With DFT (r2SCAN), we obtain for Zr4AgIn3 in I4/mmm, No. 139 an electrons per atom (filled shells, In 5p) of 2.4 and a band centre from the Fermi level (filled shells, In 5p) of -2.62 eV. Calculations on La8AgGa2 in C2/m with DFT (r2SCAN) yield an electrons per atom (filled shells, Ga 4s) of 1.2, a band centre from the Fermi level (filled shells, Ga 4s) of -5.90 eV, an electrons per atom (filled shells, Ga 4p) of 2.1 and a band centre from the Fermi level (filled shells, Ga 4p) of -1.44 eV. Calculations on Lu3NiRh2 in P4/mmm, No. 123 with DFT (r2SCAN) yield an electrons per atom (filled shells, Rh 4d) of 8.4 and a band centre from the Fermi level (filled shells, Rh 4d) of -2.72 eV. Calculations on Zr6AgSb2 in P-62m with DFT (r2SCAN) yield an electrons per atom (filled shells, Sb 5p) of 3.6 and a band centre from the Fermi level (filled shells, Sb 5p) of -3.59 eV. Calculations on Ta2VC2 in C2/m, No. 12 with DFT (r2SCAN) yield an electrons per atom (filled shells, Ta 5d) of 3.8, a band centre from the Fermi level (filled shells, Ta 5d) of -3.91 eV, an electrons per atom (filled shells, V 3d) of 3.9, a band centre from the Fermi level (filled shells, V 3d) of -2.40 eV, an electrons per atom (filled shells, C 2p) of 3.3 and a band centre from the Fermi level (filled shells, C 2p) of -4.85 eV. Calculations on NiVSe3 in Ama2 with r²SCAN+rVV10 yield an electrons per atom (filled shells, Ni 3d) of 8.7, a band centre from the Fermi level (filled shells, Ni 3d) of -2.19 eV, an electrons per atom (filled shells, V 3d) of 3.9, a band centre from the Fermi level (filled shells, V 3d) of -2.29 eV, an electrons per atom (filled shells, Se 4p) of 4.4 and a band centre from the Fermi level (filled shells, Se 4p) of -3.43 eV. With r²SCAN+U, we obtain for Rb2Cu3NiF12 in C2, No. 5 an electrons per atom (filled shells, F 2p) of 5.7 and a band centre from the valence band top (filled shells, F 2p) of -3.09 eV. Calculations on HfNi2Zn in Fm-3m, No. 225 with DFT (r2SCAN) yield an electrons per atom (filled shells, Hf 5d) of 3.4, a band centre from the Fermi level (filled shells, Hf 5d) of -2.87 eV, an electrons per atom (filled shells, Ni 3d) of 8.9, a band centre from the Fermi level (filled shells, Ni 3d) of -2.16 eV, an electrons per atom (filled shells, Zn 3d) of 9.9 and a band centre from the Fermi level (filled shells, Zn 3d) of -7.22 eV. Calculations on La5RhIn2 in Pbam, No. 55 with DFT (r2SCAN) yield an electrons per atom (filled shells, La 5d) of 2.1, a band centre from the Fermi level (filled shells, La 5d) of -1.41 eV, an electrons per atom (filled shells, La 4f) of 0.1, a band centre from the Fermi level (filled shells, La 4f) of -1.33 eV, an electrons per atom (filled shells, Rh 4d) of 8.3 and a band centre from the Fermi level (filled shells, Rh 4d) of -2.80 eV. With DFT (r2SCAN), we obtain for ScZrCoNi in F-43m, No. 216 an electrons per atom (filled shells, Sc 3d) of 1.9, a band centre from the Fermi level (filled shells, Sc 3d) of -2.28 eV, an electrons per atom (filled shells, Zr 4d) of 3.3, a band centre from the Fermi level (filled shells, Zr 4d) of -2.41 eV, an electrons per atom (filled shells, Co 3d) of 7.8 and a band centre from the Fermi level (filled shells, Co 3d) of -2.34 eV. Calculations on K2PbThS4 in P2/m with r²SCAN+rVV10 yield an electrons per atom (filled shells, K 3p) of 6.0, a band centre from the valence band top (filled shells, K 3p) of -13.31 eV, an electrons per atom (filled shells, Pb 6s) of 1.9, a band centre from the valence band top (filled shells, Pb 6s) of -6.38 eV, an electrons per atom (filled shells, Pb 6p) of 1.5 and an electrons per atom (filled shells, Th 6d) of 2.2. Calculations on Ni4CuSb in C2/m, No. 12 with DFT (r2SCAN) yield an electrons per atom (filled shells, Ni 3d) of 9.0, a band centre from the Fermi level (filled shells, Ni 3d) of -1.74 eV, an electrons per atom (filled shells, Cu 3d) of 9.7, a band centre from the Fermi level (filled shells, Cu 3d) of -3.32 eV, an electrons per atom (filled shells, Sb 5s) of 1.6 and a band centre from the Fermi level (filled shells, Sb 5s) of -11.07 eV.